First-principles data

1. Fr2TaOCl5 (I4mm), (100) surface, 10.6 Å film: SOGGA CBM depth below vacuum 3.89 eV